First-principles data

Ni2ZrTi (P-1), 4 + 4 superlattice | DFT (PBEsol) | mean distance from Zr to its 7 nearest neighbours: 2.652 Å
Ga$_{2}$AsP (Pca2$_{1}$, No. 29), (2,2) superlattice | hybrid DFT (HSE06) | density: 4.712 g/cm³ | mean distance to the nearest neighbour: 2.388 Å | lattice constant a: 6.799 Å | lattice constant b: 7.864 Å | lattice constant c: 6.468 Å | mean distance from P to its 4 nearest neighbours: 2.375 Å
TiNbMoRu4Ag (P4/mmm), 1 + 1 superlattice | DFT (PBEsol) | volume: 14.8 Å³/atom
Co$_{2}$Ni$_{2}$In$_{2}$BiSb (Pm, No. 6), (1,1) superlattice | DFT (PBEsol) | formation energy: -0.03 eV/atom
InGaV2O8 (P-1), 2 + 2 superlattice | DFT (PBEsol) | formation energy: -2.12 eV/atom
SnPbO2 (Pm), 3 + 3 superlattice | rev-vdW-DF2 (remark: doubtful) | mean electron effective mass: 0.33 m_e
Nb2SiC (P63/mmc) | RPA@r²SCAN | formation energy: -0.61 eV/atom
ScSbIn$_{2}$O$_{6}$ (R3, No. 146), (1,1) superlattice | hybrid DFT (HSE06) | formation energy: -1.96 eV/atom
Ga$_{4}$P$_{2}$SbAs (Cm, No. 8), (1,1) superlattice | DFT (r2SCAN) | mean distance from As to its 4 nearest neighbours: 2.464 Å | mean distance from Sb to its 4 nearest neighbours: 2.569 Å
B27-TiB | DFT (LDA) | density of states within about 0.4 eV of the Fermi level: 0.567 states/eV per atom
PtPdNiAl (Pmmm, No. 47) | PET-OMat-S (machine-learned potential) | bulk modulus: 186 GPa
Sc$_{3}$TiNi$_{2}$ (P4/mmm, No. 123) | DFT (r2SCAN) | density of states within about 0.4 eV of the Fermi level: 0.986 states/eV per atom